DFT results

We ran HSE06 on the V_{Y}-N_{O} complex in bixbyite yttria (charge -3, spin 1/2, on the Y site with 6 O at a mean 2.28 Å, about C1 symmetry, nucleus: Y with 5 O at 2.12 to 2.40 Å and 1 N at 2.31 Å, 2.31 Å from the atom with the most spin) (remark: the isotropic part lacks core polarization) and found that its ⁸⁹Y hyperfine A-tensor eigenvalue of smallest magnitude is 1.20 MHz, its intermediate-magnitude principal component of A(⁸⁹Y) is 1.73 MHz and its ⁸⁹Y principal hyperfine coupling constant (largest in magnitude) is -3.78 MHz.